GFN1-xTB (tight binding) gives a P-for-Si substitution (P_{Si}) (site 1 of 3) in GeSi5 [I-4m2] (1/25 substitution) (remark: doubtful: the k-points may have missed a band edge, or a crossing of bands) a calculated maximum bandgap in the neighbourhood of the Fermi energy of 0.541 eV.

GGA-PBEsol predicts that HfNbC2 [R-3m] has an average DOS within approximately ±0.2 eV of the Fermi level of 0.325 states/eV per atom and a Fermi-surface average of v_F of 6.278 10⁵ m/s.

GGA-PBE predicts that CoNiCu2 [Cm] has a unit-cell parameter a of 8.396 angstrom, a b of 2.500 angstrom, a unit cell dimension c of 8.806 angstrom and a lattice angle β of the conventional cell of 99.31 degrees.

LDA gives a sheet of ReAg2Cl6 [R-3] (1-layer) a magnetization M of 0.01 μB per atom.